Computed values

ordered Sc₀.₅Al₀.₅N (P3m1), (112̄0) slab, 10.0 Å film by revPBE => electron affinity χ 1.89 eV
ST12 germanium, (001) slab, 5.3 Å film, hydrogen-capped by DFT (PBE) => electron affinity χ 3.35 eV